DFT results

Compound  System  Theory  Remark  Result
an isolated pair of neutral Tc and Tl atoms  lowest electronic state found, relative to the separate atoms  scalar-relativistic Hartree-Fock  not checked against measurements  interatomic potential at 0.4 Å 7917.5 eV; interatomic potential at 0.45 Å 5521.2 eV; interatomic potential at 0.5 Å 3955.6 eV; interatomic potential at 0.6 Å 2185.3 eV; interatomic potential at 0.7 Å 1273.6 eV; interatomic potential at 0.8 Å 754.8 eV
Ti + Zr system (two neutral atoms in free space)  lowest-energy electronic solution found, vs. two non-interacting atoms  scalar-relativistic ωB97M-V  not checked against measurements  interatomic potential at 2 Å -0.909 eV
Ag + Te system (two neutral atoms in free space)  lowest-energy electronic solution found, vs. two non-interacting atoms  scalar-relativistic Hartree-Fock  not checked against measurements  interatomic potential at 1.4 Å 49.18 eV; interatomic potential at 1.5 Å 32.04 eV; interatomic potential at 1.6 Å 20.85 eV; interatomic potential at 1.8 Å 8.536 eV; interatomic potential at 2 Å 2.983 eV; interatomic potential at 2.2 Å 0.467 eV
Rb + Au system (two neutral atoms in free space)  lowest-energy electronic solution found, vs. two non-interacting atoms  scalar-relativistic Hartree-Fock  not checked against measurements  interatomic potential at 1.4 Å 45.17 eV; interatomic potential at 1.5 Å 30.34 eV; interatomic potential at 1.6 Å 20.55 eV; interatomic potential at 1.8 Å 9.613 eV; interatomic potential at 2 Å 4.471 eV; interatomic potential at 2.2 Å 1.847 eV
an isolated pair of neutral Ar and Hg atoms  lowest electronic state found, relative to the separate atoms  scalar-relativistic Hartree-Fock  not checked against measurements  interatomic potential at 2.2 Å 2.983 eV; interatomic potential at 2.4 Å 1.731 eV; interatomic potential at 2.6 Å 1.019 eV; interatomic potential at 2.8 Å 0.604 eV; interatomic potential at 3 Å 0.359 eV; interatomic potential at 3.25 Å 0.187 eV
Sc + Nb system (two neutral atoms in free space)  lowest-energy electronic solution found, vs. two non-interacting atoms  scalar-relativistic Hartree-Fock  not checked against measurements  interatomic potential at 1.2 Å 53.15 eV; interatomic potential at 1.3 Å 34.96 eV; interatomic potential at 1.4 Å 23.00 eV; interatomic potential at 1.5 Å 15.19 eV; interatomic potential at 1.6 Å 10.21 eV; interatomic potential at 1.8 Å 5.160 eV
Si + Ar system (two neutral atoms in free space)  lowest-energy electronic solution found, vs. two non-interacting atoms  scalar-relativistic MP2  not checked against measurements  interatomic potential at 2.8 Å 0.022 eV
an isolated pair of neutral Na and Ba atoms  lowest electronic state found, relative to the separate atoms  scalar-relativistic CCSD(T)  not checked against measurements  interatomic potential at 1.8 Å 8.755 eV; interatomic potential at 2.8 Å 0.852 eV; interatomic potential at 3 Å 0.422 eV; interatomic potential at 3.25 Å 0.083 eV; interatomic potential at 3.5 Å -0.100 eV
C + O system (two neutral atoms in free space)  lowest-energy electronic solution found, vs. two non-interacting atoms  scalar-relativistic CCSD(T)  not checked against measurements  interatomic potential at 0.6 Å 63.53 eV; interatomic potential at 0.7 Å 24.43 eV; interatomic potential at 0.8 Å 4.407 eV; interatomic potential at 0.9 Å -5.346 eV; interatomic potential at 1 Å -9.598 eV
P + Fe system (two neutral atoms in free space)  lowest-energy electronic solution found, vs. two non-interacting atoms  scalar-relativistic LDA  not checked against measurements  interatomic potential at 1.1 Å 31.00 eV; interatomic potential at 1.2 Å 18.26 eV; interatomic potential at 1.3 Å 9.789 eV; interatomic potential at 1.4 Å 4.123 eV; interatomic potential at 1.5 Å 0.530 eV; interatomic potential at 1.6 Å -1.664 eV
Rb + Mo system (two neutral atoms in free space)  lowest-energy electronic solution found, vs. two non-interacting atoms  scalar-relativistic MP2  not checked against measurements  interatomic potential at 1.6 Å 17.26 eV; interatomic potential at 1.8 Å 8.168 eV; interatomic potential at 2 Å 4.244 eV
Ca + Co system (two neutral atoms in free space)  lowest-energy electronic solution found, vs. two non-interacting atoms  scalar-relativistic ωB97M-V  not checked against measurements  interatomic potential at 1.8 Å 1.445 eV; interatomic potential at 2 Å 0.791 eV
Ca + Hg system (two neutral atoms in free space)  lowest-energy electronic solution found, vs. two non-interacting atoms  scalar-relativistic CCSD(T)  not checked against measurements  interatomic potential at 1.8 Å 10.44 eV; interatomic potential at 2 Å 5.888 eV; interatomic potential at 2.2 Å 3.219 eV; interatomic potential at 2.4 Å 1.735 eV; interatomic potential at 2.6 Å 0.905 eV; interatomic potential at 2.8 Å 0.447 eV
Ga + Rb system (two neutral atoms in free space)  lowest-energy electronic solution found, vs. two non-interacting atoms  scalar-relativistic r²SCAN  not checked against measurements  interatomic potential at 1.2 Å 60.64 eV; interatomic potential at 1.3 Å 41.42 eV; interatomic potential at 1.4 Å 28.52 eV; interatomic potential at 1.5 Å 19.81 eV; interatomic potential at 1.6 Å 13.88 eV; interatomic potential at 1.8 Å 6.923 eV
O + In system (two neutral atoms in free space)  lowest-energy electronic solution found, vs. two non-interacting atoms  scalar-relativistic ωB97M-V  not checked against measurements  interatomic potential at 1.8 Å -3.303 eV
Na + As system (two neutral atoms in free space)  lowest-energy electronic solution found, vs. two non-interacting atoms  scalar-relativistic LDA  not checked against measurements  interatomic potential at 0.2 Å 6945.8 eV; interatomic potential at 0.25 Å 4408.4 eV; interatomic potential at 0.3 Å 2887.8 eV; interatomic potential at 0.35 Å 1957.1 eV; interatomic potential at 0.4 Å 1367.4 eV; interatomic potential at 0.45 Å 983.8 eV
Li + Cd system (two neutral atoms in free space)  lowest-energy electronic solution found, vs. two non-interacting atoms  scalar-relativistic Hartree-Fock  not checked against measurements  interatomic potential at 0.1 Å 9665.4 eV; interatomic potential at 0.125 Å 6659.5 eV; interatomic potential at 0.15 Å 4838.2 eV; interatomic potential at 0.2 Å 2868.4 eV; interatomic potential at 0.25 Å 1857.3 eV; interatomic potential at 0.3 Å 1242.2 eV
Fe + Xe system (two neutral atoms in free space)  lowest-energy electronic solution found, vs. two non-interacting atoms  scalar-relativistic LDA  not checked against measurements  interatomic potential at 0.3 Å 8657.0 eV; interatomic potential at 0.35 Å 5843.6 eV; interatomic potential at 0.4 Å 4095.0 eV; interatomic potential at 0.45 Å 2933.9 eV; interatomic potential at 0.5 Å 2098.1 eV; interatomic potential at 0.6 Å 1126.9 eV
Hg + Tl system (two neutral atoms in free space)  lowest-energy electronic solution found, vs. two non-interacting atoms  scalar-relativistic LDA  not checked against measurements; lacks spin-orbit coupling, which matters here  interatomic potential at 1.2 Å 169.7 eV; interatomic potential at 1.3 Å 112.0 eV; interatomic potential at 1.4 Å 73.58 eV; interatomic potential at 1.5 Å 48.34 eV; interatomic potential at 1.6 Å 31.34 eV; interatomic potential at 1.8 Å 12.84 eV
an isolated pair of neutral He and Tc atoms  lowest electronic state found, relative to the separate atoms  scalar-relativistic ωB97M-V  not checked against measurements  interatomic potential at 1.3 Å 4.356 eV; interatomic potential at 1.4 Å 2.939 eV; interatomic potential at 1.5 Å 2.134 eV; interatomic potential at 1.6 Å 1.705 eV; interatomic potential at 1.8 Å 1.103 eV; interatomic potential at 2 Å 0.692 eV
free pair of neutral oxygen atoms  lowest-energy electronic solution found, vs. two non-interacting atoms  scalar-relativistic r²SCAN  not checked against measurements  interatomic potential at 0.07 Å 8408.8 eV; interatomic potential at 0.1 Å 5020.0 eV; interatomic potential at 0.125 Å 3522.6 eV; interatomic potential at 0.15 Å 2581.2 eV; interatomic potential at 0.2 Å 1524.3 eV; interatomic potential at 0.25 Å 993.9 eV
Be + Kr system (two neutral atoms in free space)  lowest-energy electronic solution found, vs. two non-interacting atoms  scalar-relativistic ωB97M-V  not checked against measurements  interatomic potential at 0.1 Å 10008.6 eV; interatomic potential at 0.125 Å 6931.8 eV; interatomic potential at 0.15 Å 5011.0 eV; interatomic potential at 0.2 Å 2874.4 eV; interatomic potential at 0.25 Å 1826.0 eV; interatomic potential at 0.3 Å 1254.6 eV
free pair of neutral sulfur atoms  lowest-energy electronic solution found, vs. two non-interacting atoms  scalar-relativistic r²SCAN  not checked against measurements  interatomic potential at 0.15 Å 9257.8 eV; interatomic potential at 0.2 Å 5340.4 eV; interatomic potential at 0.25 Å 3357.4 eV; interatomic potential at 0.3 Å 2279.5 eV; interatomic potential at 0.35 Å 1658.4 eV; interatomic potential at 0.4 Å 1204.6 eV
Fe + Cs system (two neutral atoms in free space)  lowest-energy electronic solution found, vs. two non-interacting atoms  scalar-relativistic r²SCAN  not checked against measurements  interatomic potential at 0.3 Å 8777.7 eV; interatomic potential at 0.35 Å 5920.7 eV; interatomic potential at 0.4 Å 4152.4 eV; interatomic potential at 0.45 Å 2966.5 eV; interatomic potential at 0.5 Å 2117.6 eV; interatomic potential at 0.6 Å 1141.5 eV